When the (100) surface of Cs2Se (Pnma) is calculated with r2SCAN+rVV10, the surface energy is 0.3 J/m².

We ran DFT-r2SCAN on the Fe<sub>2</sub>Pd (311) surface (Fd-3m) and found that its surface energy is 2.0 J/m².

When the RbY(SeO<sub>3</sub>)<sub>2</sub> (001) surface (Pnma) is calculated with DFT-r2SCAN, the surface energy is 0.4 J/m².

When the (110) surface of Ba3Bi5O12 (Ia-3d) is calculated with DFT-r2SCAN, the surface energy is 0.2 J/m².

When the LaAg<sub>4</sub>Ga<sub>2</sub> (150) surface (Cmmm) is calculated with DFT-PBEsol, the surface energy is 1.1 J/m².

We ran DFT-r2SCAN on the Y<sub>3</sub>TiN<sub>4</sub> (201) surface (Cmmm) and found that its surface energy is 1.0 J/m².

When the Fe<sub>7</sub>Ni<sub>5</sub> (201) surface (Cmmm) is calculated with DFT-r2SCAN, the surface energy is 2.2 J/m².

We ran r2SCAN+rVV10 on the (001) surface of MgZn3Te4 (I-42m) and found that its surface energy is 0.5 J/m².